Calculated properties

Cu diffusion along the [1-100] symmetric tilt boundary with a (11-24) boundary plane in hcp Ru by DFT (PBEsol) (remark: the same calculation in r2SCAN missed its lab check) -> Em of the substitutional Cu–Ru vacancy pair along [1-100] 1.71 eV, Em of the substitutional Cu–Ru vacancy pair along [22-4-3] 1.75 eV, activation energy for migration of the Cu interstitial or interstitialcy along [1-100] 2.32 eV, activation energy for migration of the Cu interstitial or interstitialcy along [22-4-3] 1.97 eV